Crystal, Case, Functional, Remark, "E_seg^FS (substitutional site in bulk Cu → most stable site on either fracture surface, negative = bound) [eV]"
Cu (fcc) sigma-7 (321)[-111] symmetric tilt grain boundary with Ta solute, one solute per 0.96 nm² of boundary area, r²SCAN, not checked against measurements, -0.49